rev-vdW-DF2 run on InLiO2 (space group P4/mmm, No. 123) finished: D_calc = 6.124 g/cc, mean NN distance = 2.015 Å, cell length a = 3.781 Å, c lattice constant = 2.917 Å, ⟨d⟩ from the In site to its 4 NNs = 2.388 Å
PBEsol run on O6ReScSr2 (space group Fm-3m, No. 225), +1.5% biaxial strain in the (001) plane finished: D_calc = 6.440 g/cc, mean NN distance = 2.128 Å, distance from oxygen to the closest atom in its first coordination shell = 1.921 Å, longest center-to-vertex distance in the O coordination polyhedron = 2.091 Å, strain component in the direction normal to (001) = -0.717 %
PBE run on antifluorite K2Se finished: D_calc = 2.241 g/cc, mean NN distance = 3.357 Å, cell length a = 7.752 Å, ⟨d⟩ from the Se site to its 8 NNs = 3.357 Å [expt.: density 2.29 g/cm³ (cubic, 298 K), a = 7.676 Å (antifluorite)]
PBEsol run on NbW (space group P4/mmm, No. 123) finished: D_calc = 13.66 g/cc, mean NN distance = 2.667 Å, cell length a = 2.667 Å, c lattice constant = 4.729 Å, ⟨d⟩ from the Nb site to its 12 NNs = 2.906 Å
r2SCAN+rVV10 run on CdPbSe2 (space group Cm, No. 8) finished: D_calc = 7.271 g/cc, mean NN distance = 2.723 Å, cell length a = 12.11 Å, b = 4.145 Å, c lattice constant = 4.345 Å, β (conventional cell) = 90.56 deg
PBEsol run on S3W (space group P4/ncc, No. 130) finished: D_calc = 4.850 g/cc, mean NN distance = 2.195 Å, cell length a = 5.792 Å, c lattice constant = 11.43 Å, minimum pair distance r_min around W sites = 2.113 Å
PBE run on ordered HgS0.25Se0.25Te0.5 (space group Pm, No. 6) finished: D_calc = 7.388 g/cc, mean NN distance = 2.697 Å, cell length a = 7.837 Å, b = 4.531 Å, c lattice constant = 7.840 Å, β (conventional cell) = 109.4 deg
PBEsol run on FeLa2S6Zr (space group Fm-3m, No. 225) finished: D_calc = 5.172 g/cc, mean NN distance = 2.430 Å, cell length a = 9.255 Å, ⟨d⟩ from the Zr site to its 6 NNs = 2.439 Å